Calculations on PtTa [#221] with r²SCAN yield a density of states within about 0.2 eV of the Fermi level of 1.313 states/eV per atom and a mean Fermi velocity of 4.584 10⁵ m/s.

Calculations on MgMnNb6 [#200] (-1.6% uniaxial strain along [111]) with r²SCAN+SOC (remark: doubtful: the average over energy may be far from the value at the Fermi level itself, and can even change the other way) yield a density of states within about 0.2 eV of the Fermi level of 0.707 states/eV per atom.

Calculations on RhTi2 [#139] (+3% uniaxial strain along [001]) with vdW-DF-cx yield a density of states within about 0.2 eV of the Fermi level of 0.474 states/eV per atom and a mean Fermi velocity of 4.143 10⁵ m/s.

Calculations on Ca2Pd2Zn [#71] (+1.8% shear strain between [010] and [100]) with r²SCAN+D3(BJ) yield a density of states within about 0.2 eV of the Fermi level of 0.394 states/eV per atom, an energy relative to the unstrained cell of 0.770 meV/atom and a shear stress of 0.684 GPa.